| Compound | Symmetry | Case | Functional | Remark | Result |
|---|---|---|---|---|---|
| K3Au5Tl | Imma | r2SCAN structure, axes a < c < b | HSE | - | mean Fermi velocity vF 5.86 ×10⁵ m/s |
| gaseous Hf(SiMe3)Cl3 | - | name: trichloro(trimethylsilyl)hafnium | ωB97M-V//ωB97X-D3(BJ) | - | r.m.s. radius of the orbital that loses an electron on vertical ionisation 1.9 angstrom |
| CH3 adsorbate layer on the Al-terminated (110) surface of γ-TiAl | - | in-plane cell area 1.37 nm² | rev-vdW-DF2 | not checked against measurements; the surface itself rearranges; at best metastable in rev-vdW-DF2; lies above a mixture of thinner and denser layers in rev-vdW-DF2; may be far too high, as forms that rebuild the surface were set aside | integral adsorption energy per adsorbate at 13.9 nm⁻² (negative if bound) -1.46 eV |
| cubic Cu | No. 225 | cleavage through a sheet of Ca on Cu sites in the (111) plane, Ca coverage 4.52 atoms nm⁻² or 1 per 4 primitive 1×1 cells, no net cell charge, cleavage through a 2.06 Å interlayer gap | r²SCAN | not checked against measurements | relaxed W_sep (total for the two surfaces) 1.139 J m⁻² |
| gaseous Mo(NtBu)F2 | - | name: (tert-butylimido)difluoromolybdenum | PBE0-D3(BJ)//ωB97X-D3(BJ) | the singlet is spin-contaminated, so the true gap may differ much | singlet–triplet electronic energy gap (ES − ET) 0.23 eV |
| non-ferroelectric orthorhombic HfO2 with Pbcn symmetry | - | coherent with the (111) plane of the polar phase at +3% biaxial strain, in its own most stable orientation | r2SCAN+rVV10 | - | average Bader charge per Hf atom 2.74 e; average Bader charge per O atom -1.37 e |
| cubic Rh | No. 225 | free-standing 1.14 nm thick (100) film, thickness: 6 atomic layers, top-side adsorbate: ordered H at 6.9 atoms/nm², temperature: 300 K, transport direction: [001] | PBEsol on rescaled r2SCAN geometries | not checked against measurements | ballistic conductance per unit width at E − EF = -0.2 eV 23.6 G₀/nm; ballistic conductance per unit width at E − EF = -0.1 eV 22.4 G₀/nm; ballistic conductance per unit width at E − EF = +0.1 eV 22.8 G₀/nm; ballistic conductance per unit width at E − EF = +0.2 eV 24.4 G₀/nm |
| the Σ53 (6-41)[11-2] symmetric tilt grain boundary in bcc W | - | - | GGA-PBEsol | not checked against measurements | work of separation 5.08 J m⁻² |